compound  space group  system  method  remark  result
MnCo7  I4/mmm  -  PET-OMat-S (machine-learned potential)  -  lowest zone-center optical phonon frequency (negative if imaginary) 87.91 cm⁻¹
Pt4Ca5  C2/m, #12  -  r2SCAN-L  doubtful: it includes the strain energy of another functional's geometry  E_f -0.9 eV/atom
Tb2Ba3O5Cl2  I4/mmm, #139  (110) biaxial strain, ε = +2.4%  GGA-PBEsol  -  net magnetic moment μ 1.0 μ_B/atom
SeO2  Pmc2_1, #26  (010) biaxial strain, ε = +1%  HSE06+BSE  -  median of the energy distribution of optical transitions 7.293 eV